Simulation summary

AFQMC predicts that CsNaPH (P3m1, trigonal) has a cohesive energy of 2.375 eV/atom.
AFQMC predicts that CaMg₃C₆ (Pm, monoclinic) has a cohesive energy of 5.140 eV/atom.
AFQMC gives full-Heusler Ba₂AuSb a cohesive energy of 3.588 eV/atom.